First-principles data

When HgS (mercury sulfide) in Pmmn, No. 59 is calculated with r2SCAN+rVV10, the stiffness matrix element C$_{44}$ is 7.7 GPa, the stiffness matrix element C$_{55}$ is 14.5 GPa and the stiffness matrix element C$_{66}$ is 6.3 GPa.
When La$_{8}$GaSb$_{5}$ (lanthanum gallium antimonide) in I$\bar{4}$, No. 82 is calculated with r2SCAN+rVV10, the stiffness matrix element C$_{11}$ is 107 GPa, the stiffness matrix element C$_{12}$ is 35.8 GPa, the stiffness matrix element C$_{13}$ is 30.6 GPa, the stiffness matrix element C$_{33}$ is 99.3 GPa, the stiffness matrix element C$_{44}$ is 22.5 GPa and the stiffness matrix element C$_{66}$ is 24.2 GPa.
When SrAs$_{2}$Se$_{4}$ in P1, No. 1 is calculated with r2SCAN+rVV10, the stiffness matrix element C$_{11}$ is 55.3 GPa, the stiffness matrix element C$_{12}$ is 9.4 GPa, the stiffness matrix element C$_{13}$ is 11.2 GPa, the stiffness matrix element C$_{22}$ is 48.6 GPa, the stiffness matrix element C$_{23}$ is 11.0 GPa and the stiffness matrix element C$_{33}$ is 37.4 GPa.
We ran r²SCAN on intermetallic La$_{3}$Zn$_{2}$Ga in Cmmm, No. 65 and found that its stiffness matrix element C$_{44}$ is 34.4 GPa, its stiffness matrix element C$_{55}$ is 34.1 GPa and its stiffness matrix element C$_{66}$ is 12.0 GPa.
We ran r²SCAN on intermetallic LaAg$_{2}$GaSn in P4/nmm, No. 129 and found that its stiffness matrix element C$_{11}$ is 123 GPa, its stiffness matrix element C$_{12}$ is 45.8 GPa, its stiffness matrix element C$_{13}$ is 65.2 GPa, its stiffness matrix element C$_{33}$ is 107 GPa, its stiffness matrix element C$_{44}$ is 30.5 GPa and its stiffness matrix element C$_{66}$ is 27.5 GPa.
We ran r²SCAN on intermetallic Gd$_{2}$Pd$_{2}$In in P4/mbm, No. 127 and found that its stiffness matrix element C$_{11}$ is 126 GPa, its stiffness matrix element C$_{12}$ is 72.3 GPa, its stiffness matrix element C$_{13}$ is 72.5 GPa, its stiffness matrix element C$_{33}$ is 118 GPa, its stiffness matrix element C$_{44}$ is 42.8 GPa and its stiffness matrix element C$_{66}$ is 41.0 GPa.
When Sc$_{2}$NbAlB$_{8}$ (scandium niobium aluminum boride) in P6/mmm, No. 191 is calculated with r²SCAN, the stiffness matrix element C$_{11}$ is 592 GPa, the stiffness matrix element C$_{12}$ is 50.3 GPa, the stiffness matrix element C$_{13}$ is 66.3 GPa, the stiffness matrix element C$_{33}$ is 436 GPa and the stiffness matrix element C$_{44}$ is 83.7 GPa.
When ZnVP$_{2}$O$_{7}$ in P$\bar{1}$, No. 2 is calculated with r2SCAN+U, the stiffness matrix element C$_{24}$ is -26.4 GPa, the stiffness matrix element C$_{25}$ is -1.3 GPa, the stiffness matrix element C$_{26}$ is -3.8 GPa, the stiffness matrix element C$_{34}$ is -34.5 GPa, the stiffness matrix element C$_{35}$ is 2.3 GPa and the stiffness matrix element C$_{36}$ is -9.9 GPa.